| crystal | system | functional | remark | E$_{sub}$ (F from HF(g) − ½H$_{2}$(g), Ru to Ru(s)) [eV] |
|---|---|---|---|---|
| F substituting for one Ru atom at a depth of 4.3 Å in Al-terminated RuAl(100) | F relaxes off the site | RPBE on rescaled rev-vdW-DF2 geometries | the same calculation in rev-vdW-DF2 missed its lab check on pure metals | 2.51 |